Q: What does HSE06 give for a Si vacancy near the SiO2/4H-SiC(1-100) interface (depth 1.1 Å on the 4H-SiC side of interface 2, 3C+1O coordination) (remark: one site in one model; shallow levels aren't counted; the defect moves or rebonds away from this site; includes a wider rearrangement of the stack; its rebonding leaves an atom further out short of a bond; a broken-symmetry spin state)?
A: The stable charge state q at E_F = E_V (4H-SiC) is 2 e and the q(E_F = E_C), 4H-SiC is -3 e.